When In2Ga2PSb3 (P3m1) (at 6 GPa) is calculated with LAK, the volume is 28 Å³/atom.